Calculated properties

1. In1 Li3 Na8 Pb4 (space group P-6m2, No. 187): PBE ρ_calc 4.001 g/cm^3, average distance from each atom to its closest neighbor 3.167 Å, cell length a 5.152 Å, c lattice constant 20.73 Å, average distance from the Li site to the atoms in its nearest-neighbour shell 3.228 Å
2. As1 Co6 P3 Sc1 (space group P-6m2, No. 187): PBE mean atomic volume 11.9 Å^3/atom
3. Al1 As6 Ga5 (space group Cm, No. 8): PBEsol (remark: doubtful: the gap is so narrow that the bands may be inverted) reciprocal of the direction-averaged inverse hole effective mass 0.042 mₑ
4. ordered YSc1.5Ga0.5N3 (space group Cm, No. 8): PBEsol (remark: doubtful: it includes the strain energy of another functional's geometry) enthalpy of formation -1.67 eV atom⁻¹
5. Al1 Nb1 O8 Ta1 Y1 (space group P2, No. 3), [010] axis strained uniaxially by +2%: PBEsol electron effective mass 4.67 mₑ
6. Mg1 O3 Zn2 (space group Imm2, No. 44): PBEsol enthalpy of formation -1.89 eV atom⁻¹
7. W3MoSe8 (space group Pmm2), +4.5% biaxial strain in the (010) plane: PBE reciprocal of the direction-averaged inverse hole effective mass 0.684 mₑ
8. ZnSiN2 (zinc silicon nitride) (space group R3m, No. 160), -2.4% biaxial (0001) strain at constant perpendicular cell length: PBEsol ΔE vs. the undeformed cell 18.39 meV per atom, average in-plane normal stress (+ tensile, − compressive) -12.10 GPa
9. Y2InGa3N6 (space group P31m), -3% biaxial strain in the (0001) plane: HSE06@PBE calculated Eg (direct) 2.661 eV
10. Al1 O3 Sc1 (space group P3m1, No. 156): WC electron effective mass 0.44 mₑ
11. Co1 Ni2 Ru1 (space group P3m1, No. 156): MACE-MPA-0 (machine-learned potential) bulk modulus B0 208 GPa
12. Al3 Co14 Tb2 (space group R-3m, No. 166): PBE cell length a 8.341 Å, c lattice constant 12.30 Å
13. O3 Pb1 V1 (space group P4mm, No. 99), AFM, alternating (100) planes: optB86b-vdW (remark: doubtful: it includes the strain energy of another functional's geometry) energy difference E − EFM (reference initialized as FM) -2.57 meV per V atom
14. O6 Pb1 Sn1 Sr2 (space group P4/mmm, No. 123): LDA enthalpy of formation -2.27 eV atom⁻¹
15. ordered PbS0.5Se0.5 (space group Pmm2, No. 25): PBEsol cell length a 4.245 Å, unit-cell parameter b 5.999 Å, c lattice constant 4.244 Å, ρ_calc 8.072 g/cm^3, average distance from each atom to its closest neighbor 2.993 Å, shortest Pb–X distance (X any atom) 2.986 Å
16. Ge1 Mo1 Ti1 (space group P-62m, No. 189): PBE (remark: doubtful: it includes the strain energy of another functional's geometry) enthalpy of formation -0.39 eV atom⁻¹